Simulation summary

Q: What does r²SCAN + transition-state theory with a kT/h prefactor give for a Si dangling bond (backed by three Si, a centre of the Pb family) near the interface of SiO2 layer on Si0.75Ge0.25(110) strained to match silicon in-plane (0.7 Å into the Si0.75Ge0.25 from interface 2, total charge +1, reaction: Si-H → bare Si + H in a nearby bond) (remark: one path at one site in one model; an end point may not be fully relaxed; the same calculation in HSE06 missed its lab check)?
A: The log10 of the zero-point-corrected reverse rate per second (at 125 °C) is 6.0 and the log10 of the zero-point-corrected reverse rate per second (at 400 °C) is 9.0.

Q: What does HISS + transition-state theory with a kT/h prefactor give for an O vacancy near the interface of SiO2 on Si(001) (model 2) (5.0 Å into the amorphous SiO2 from interface 1, total charge +1, reaction: Si-H-Si → Si-Si + H on a nearby anion) (remark: one path at one site in one model; the products have a lower arrangement; not checked against measurements)?
A: The log10 of the zero-point-corrected reverse rate per second (at 125 °C) is -2.4 and the log10 of the zero-point-corrected reverse rate per second (at 400 °C) is 4.1.

Q: What does r²SCAN + transition-state theory with a kT/h prefactor give for ordinary oxygen site in the vicinity of the interface of amorphous HfO2 on amorphous InGaZnO4 (0.8 Å into the amorphous HfO2 from interface 1, total charge +1, reaction: O-H → H on another O, sought towards the channel's middle) (remark: one path at one site in one model; the products have a lower arrangement; not checked against measurements)?
A: The log10 of the zero-point-corrected reverse rate per second (at 125 °C) is 7.4 and the log10 of the zero-point-corrected reverse rate per second (at 400 °C) is 9.9.

Q: What does HSE06 + transition-state theory with a kT/h prefactor give for regular network Zn-O bond near the interface of a-InGaZn4O7 with an a-HfO2 overlayer (0.2 Å into the amorphous HfO2 from interface 1, total charge 0, reaction: Zn-O + H2 → Zn-H + H-O) (remark: one path at one site in one model; an end point may not be fully relaxed; not checked against measurements)?
A: The log10 of the zero-point-corrected reverse rate per second (at 125 °C) is 0.7 and the log10 of the zero-point-corrected reverse rate per second (at 400 °C) is 5.9.